{"compound": "PdPt₄Se₈", "space_group": "R-3m", "method": "r2SCAN meta-GGA", "V/N [Å^3/atom]": 22.5}
{"compound": "AgGa8Al2", "space_group": "P4/mmm", "method": "r2SCAN meta-GGA", "number of 3p electrons per aluminum atom in filled states": 1.8, "centre of gravity of the occupied Al 3p states with respect to the Fermi energy [eV]": -4.99}
{"compound": "PbEuBr₄", "space_group": "R-3m", "system": "151Eu nuclear gamma resonance (NGR) spectrum", "method": "r2SCAN+rVV10", "Eu isomer shift relative to EuF₃ [mm/s]": -13.4, "Mössbauer quadrupole coupling of europium [mm/s]": 6.03, "electric field gradient (EFG) Vzz at europium nuclei [×10²¹ V/m²]": 4.80, "(Vxx − Vyy)/Vzz at the Eu site": 0.00}
{"compound": "C₁₁H₉AuCl₃N", "space_group": "P-1", "method": "r2SCAN+rVV10", "computed energy band gap [eV]": 1.86}
{"compound": "Zr₂As₃Se", "space_group": "P4mm", "method": "r2SCAN meta-GGA", "bulk modulus [GPa]": 116}
{"compound": "Sc3MgFe8", "space_group": "R3m", "method": "r2SCAN meta-GGA", "electric field gradient (EFG) Vzz at magnesium nuclei [×10²¹ V/m²]": 0.05, "(Vxx − Vyy)/Vzz at the Mg site": 0.00, "magnitude of e²qQ/h at the Mg site [MHz]": 0.251, "highest Mg NQR frequency [MHz]": 0.075}
{"compound": "Ba₂VN₃", "space_group": "Cmcm", "method": "r2SCAN meta-GGA", "mean Bader charge on barium atoms [e]": 1.41, "mean Bader charge on vanadium atoms [e]": 1.90, "mean Bader charge on nitrogen atoms [e]": -1.58}
{"compound": "Na₃LaY₂Se₆", "space_group": "C2/m", "method": "r2SCAN+rVV10", "bulk modulus [GPa]": 42}